{"compound": "Y3Au2Ge4", "space_group": "No. 12", "method": "TM", "remark": "doubtful: it includes the strain energy of another functional's geometry", "energy of formation [eV/atom]": -0.80}
{"compound": "V2Ru", "space_group": "No. 164", "method": "PET-OMat-S (machine-learned potential)", "energy of formation [eV/atom]": -0.22}